{"formula": "otherwise H-covered Si(001)-2×1 with rebonded SB steps", "case": "reaction Ge2H6(g) → Ge2H5* + H* (dissociative adsorption) at two neighbouring rebonded atoms at a step's foot (bare Si and bare Si), 4.73 nm² cell", "xc": "RPBE//r2SCAN+rVV10", "remark": "r2SCAN+rVV10 missed its lab check on barriers; the saddle may be that of another motion", "activation energy with respect to the adsorbed reactant [eV]": -0.08, "apparent activation energy (TS relative to the separated reactants) [eV]": 0.00, "activation energy of the reverse reaction [eV]": 2.07, "max(Ej − Ei) over all states i and later states j of the reaction path [eV]": 0.07}
{"formula": "amorphous SiO2 surface with an OH density of 4.1 nm⁻²", "case": "reaction C4H10O3P* + H2 → BuPO3H2 + H* at a full inhibitor layer of butylphosphonic acid (bound by BuPO3H2 + OH* → PC4H10O3* + H2O; 3.4 per nm²), 1.45 nm² cell", "xc": "r2SCAN+rVV10", "remark": "this method missed its lab check on layers' densities and losses; one patch of a glass that a learned potential made; the slab has a lower form", "energy barrier with respect to the adsorbed state [eV]": 1.42, "apparent barrier (transition state vs. separated reactants) [eV]": 1.30, "reaction energy from the separated reactants to the adsorbed products [eV]": 0.60, "reaction energy from the separated reactants to the separated products [eV]": 1.90, "ΔE_des (gaseous product) [eV]": 1.31}